First-principles data

Calculations on the indium impurity occupying silicon site 1 in plane 2, surrounded by 4 Si, at an amorphous Ti0.33Si0.67 contact on silicon (sample 2) with r2SCAN (our DFT code, unrelaxed) yield a segregation energy with respect to a bulk site of -0.118 eV and an electron SBH shift of 0.320 eV.
With r2SCAN (VASP, relaxed), we obtain for Ga for Si in plane 2 (site 4, with 1 Ti and 4 Si as neighbours) at a contact of amorphous Ti0.50Si0.50 on Si, sample 19 a segregation energy with respect to a bulk site of -0.883 eV, an electron SBH shift of 0.323 eV and a dopant-induced volume change of 1.06 Å³.
With r2SCAN (VASP, relaxed), we obtain for the Ga-for-Si substitution in layer 2 of a-Ti0.50(Si,Ge)0.50/Si0.5Ge0.5 interface sample 4 (site 1, NN: 3 Ge + 1 Si) a segregation energy with respect to a bulk site of -0.505 eV, an electron SBH shift of 0.189 eV and a dopant-induced volume change of 1.25 Å³.
With HSE06 + SOC, we obtain for the P-for-Si substitution in layer 5 of a-Ti0.62(Si,Ge)0.38/Si0.5Ge0.5 interface sample 3 (site 1, NN: 1 Ge + 3 Si) a segregation energy with respect to a bulk site of -0.838 eV and an electron SBH shift of -0.797 eV.
Calculations on the Sb-for-Si substitution in layer 4 of a-Ti0.50(Si,Ge)0.50/Si0.5Ge0.5 interface sample 2 (site 2, NN: 3 Ge + 1 Si) with PET-MAD (a learned potential, unrelaxed) yield a segregation energy with respect to a bulk site of -0.0279 eV.
With r2SCAN (VASP, relaxed), we obtain for Sb_Si at the a-Ti0.50Si0.50/Si contact (sample 7, plane 2, site 2, neighbours: 1 Ti, 4 Si) a segregation energy with respect to a bulk site of -0.781 eV, an electron SBH shift of -0.185 eV and a dopant-induced volume change of 9.56 Å³.
Calculations on B_Si at the a-Zr0.50Si0.50/Si contact (sample 2, plane 2, site 2, neighbours: 1 Zr, 4 Si) with HSE06 + SOC yield a segregation energy with respect to a bulk site of -1.09 eV and an electron SBH shift of 0.543 eV.
With PET-MAD (a learned potential, unrelaxed), we obtain for S at film void site 3 (neighbors Ti ×3, Ge ×3, Si ×2) in a-Ti0.50(Si,Ge)0.50/Si0.5Ge0.5 contact stack sample #5 a segregation energy with respect to a bulk site of 1.05 eV.
With r2SCAN (VASP, relaxed), we obtain for the carbon impurity occupying germanium site 1 in plane 3, surrounded by 4 Ge, at an amorphous Ni0.50Ge0.50 contact on germanium (sample 1) a segregation energy with respect to a bulk site of 0.0201 eV, an electron SBH shift of -0.0084 eV and a dopant-induced volume change of -15.9 Å³.
With r2SCAN (VASP, relaxed), we obtain for the phosphorus impurity occupying silicon site 1 in plane 4, surrounded by 4 Si, at an amorphous Ti0.33Si0.67 contact on silicon (sample 3) a segregation energy with respect to a bulk site of -0.417 eV, an electron SBH shift of -0.942 eV and a dopant-induced volume change of -1.77 Å³.
With PET-MAD (a learned potential, unrelaxed), we obtain for the selenium impurity occupying silicon site 1 in plane 3, surrounded by 4 Si, at an amorphous Ti0.50Si0.50 contact on silicon (sample 22) a segregation energy with respect to a bulk site of -0.453 eV.
Calculations on Sn for Ge in the film (site 4, with 2 Ti, 3 Ge and 1 Si as neighbours) at a contact of amorphous Ti0.33(Si,Ge)0.67 on Si0.5Ge0.5, sample 4 with r2SCAN (VASP, relaxed) yield a segregation energy with respect to a bulk site of -0.514 eV, an electron SBH shift of -0.0243 eV and a dopant-induced volume change of 4.45 Å³.